First-principles data

Crystal & Symmetry & System & Method & Remark & Result \\
\hline
m-HfO2 & - & titanium replacing hafnium neighboring a lithium interstitial, charge -1, spin 1, about C1 symmetry, nucleus: O with 2 Hf at 2.00 to 2.08 Å, 1 Li at 2.07 Å and 1 Ti at 2.19 Å, 2.19 Å from the atom with the most spin & r²SCAN on HSE06 geometries & in a test radical the isotropic part was over 25% off the all-electron value & isotropic hyperfine interaction with the oxygen-17 nucleus -0.05 MHz; anisotropic ¹⁷O hyperfine coupling constant b (A∥ = a + 2b) -0.68 MHz \\
monoclinic ZrO2 & P21/c & Si on Zr's site next to Si on Zr's site, charge -1, spin 1/2, about C1 symmetry, nucleus: O with 4 Zr at 2.14 to 2.29 Å, 3.91 Å from the atom with the most spin & PBEsol on HSE06 geometries & this charge is never the stable one & isotropic hyperfine interaction with the oxygen-17 nucleus -0.66 MHz; anisotropic ¹⁷O hyperfine coupling constant b (A∥ = a + 2b) -3.40 MHz; electric quadrupole interaction constant eQV_zz/h of O-17 -0.95 MHz; atomic spin population (Voronoi partitioning) 0.039 electrons \\
α-Al2O3 & R-3c & Cd on Al's site, charge 0, spin 1/2, about C1 symmetry, nucleus: O with 3 Al at 1.82 to 1.95 Å and 1 Cd at 2.23 Å, 2.67 Å from the atom with the most spin & r²SCAN on HSE06 geometries & in a test radical the isotropic part was over 25% off the all-electron value & isotropic hyperfine interaction with the oxygen-17 nucleus -5.77 MHz; anisotropic ¹⁷O hyperfine coupling constant b (A∥ = a + 2b) -9.53 MHz \\